hybrid DFT (HSE06) predicts that a pair made of substitutional tungsten on the hafnium site and a hydrogen interstitial (W_Hf–Hᵢ) in HfO₄Zr [Pc] (polar orthorhombic phase, Hf and Zr in alternate (001) planes, charge +1, spin 1, about C1 symmetry, nucleus: Zr with 7 O at 2.03 to 2.27 Å, 3.37 Å from the atom with the most spin) (remark: hardly checked against measurements for such a metal; the isotropic part lacks core polarization) has an anisotropic component (A∥ − A_iso)/2 of the ⁹¹Zr hyperfine tensor of -0.36 MHz.
rev-vdW-DF2 predicts that SiH₂Cl₂/NiSi₂(111) (Si termination, PF₃ precoverage 1.7 nm⁻²) (1.15 nm² cell) (remark: an adsorbed state may be short-lived) has a net QTAIM charge on the adsorbate of -0.04 e, a ΔWF on adsorption of -0.07 eV and a maximum harmonic vibrational wavenumber of the adsorbate of 2219 cm-1.
r²SCAN ΔSCF on r²SCAN+rVV10 geometries gives a surface Ti atom (bonded to 8 Si, and to Si of the adsorbate; level with the adsorbate-free surface's top heavy atom; one of 2 alike) beside reacted SiCl2 (split into Si (on Si and Ti) and 2 × Cl (on Ti)) on clean C54-TiSi₂(001) slab (coverage 0.64 per nm²) (remark: its lab check passed, but had no case like this; the thin slab distorts; the surface is metastable, as it has a lower form; its calibration, in a metal, may not carry over; other products may be lower) a Ti 2p3/2 binding energy (referenced to the Fermi level, calibrated to one measured line) of 453.90 eV.
r²SCAN+rVV10 with HSE06 band edges gives substitutional palladium on the aluminum site (Pd_Al) in AlGaSb₂ [P-4m2] (an ordered alloy, in the growth that favours it most, with chemical potentials relative to the elements of -1.36 eV for Pd and -0.48 eV for Al) (remark: not checked against measurements) an E_f(q = 0, E_F = E_VBM) of 2.58 eV, an E_f(q = -1, E_F = E_VBM) of 3.00 eV, an E_f(q = -2, E_F = E_VBM) of 3.90 eV, an E_f(q = -3, E_F = E_VBM) of 5.34 eV and a midgap formation energy of 2.45 eV.
HSE06-D3(BJ)//r²SCAN+rVV10 gives the reaction BCl3 → BCl2* + Cl* (dissociative adsorption) on clean Ge(100)-p(2×2) with buckled dimers (1.28 nm² cell) (remark: r2SCAN+rVV10 missed its lab check on barriers; a barrierless path may exist) a ΔE‡ (from the adsorbed state) of 0.01 eV, a ΔE_TS with reactants at infinite separation as reference of -1.07 eV and a reverse barrier of 0.32 eV.
r²SCAN+rVV10 predicts that a w-Al₀.₆₇Sc₀.₃₃N(0001) capacitor (Mo(110) electrodes, shorted, V = 0) (8 cation planes thick, ordered alloy with zigzag chains of the rarer cation, bcc Mo strained to fit the film, abrupt single-domain model, with W in place of the metal of the electrode's first plane at its top interface, polarized toward the top interface, at the interface that the polarization points away from) (remark: not checked against measurements) has a density of atomic contacts across the interface between film-side N and electrode-side Mo of 19.3 per nm², a minimum N(film)–Mo(electrode) interatomic distance d_min of 2.07 Å, an average N(film)–Mo(electrode) contact distance of 2.33 Å, a density of atomic contacts across the interface between film-side Al and electrode-side Mo of 13.3 per nm², a minimum Al(film)–Mo(electrode) interatomic distance d_min of 2.66 Å and an average Al(film)–Mo(electrode) contact distance of 2.92 Å.
HSE06 (relaxed in HSE06) predicts that O interstitial in amorphous In-Ga-Zn-O (In:Ga:Zn = 5:1:6) (at a site where it rests at charge 0 as a peroxide ion, with O bonded to Zn at 1.97 Å, Zn at 1.99 Å, and O bonded to In at 2.15 Å, In at 2.24 Å) (remark: a learned potential made the glass; not checked against measurements, and a related check on crystals missed; one site in one model; includes a lasting rearrangement of the glass; a lower form of another sort isn't counted) has a correlation energy U of -1.27 eV.
LAK ΔSCF on r²SCAN geometries gives a Zn atom (neighbours O at 1.93, 1.98, 2.02 and 2.11 Å; nearest metal Ga at 2.75 Å; 2.3 Å from the defect) at interstitial H (charge +1; as a hydroxyl; nearest metals Zn at 2.3 Å, Zn at 2.6 Å, In at 2.7 Å, Ga at 2.7 Å and Zn at 2.7 Å) in amorphous InGaZnO4 (cooled at 270 K/ps) (remark: not checked against measurements; a learned potential made the glass; without the cell's charged background, about 0.2 eV higher per unit of positive charge) a Zn 2p core-level binding energy shift relative to the Zn average in the defect-free film of 0.49 eV.